| compound | system | method | remark | long-range migration barrier from the deepest site (charge +1) [eV] |
|---|---|---|---|---|
| interstitial H in amorphous InGaZnO4 of low density (5.53 g/cm³) | 168-atom sample no. 1 | HISS | a learned potential made the glass; the activation energy is too high, to judge by measurements; the highest saddle's energy is only estimated | 1.25 |